Computed values

Task: estimate the PBEsol result for m-phase HfO$_{2}$ (P21/c) containing aluminum at 9.38% and vanadium at 9.38% of all cations (unstressed, disorder represented by a single Hf$_{26}$Al$_{3}$V$_{3}$O$_{64}$ quasirandom cell) (remark: not checked against measurements).
Answer: energy above the polar orthorhombic phase (Pca2_1) -60.7 meV per formula unit

Q: What does r²SCAN give for antipolar orthorhombic (Pbca) ZrO$_{2}$ co-doped with 3.12 cat.% Zn and 3.12 cat.% Mo (unstressed, disorder represented by a single Zr$_{30}$ZnMoO$_{64}$ quasirandom cell) (remark: not checked against measurements)?
A: The energy above the polar orthorhombic phase (Pca2_1) is -7.7 meV per formula unit.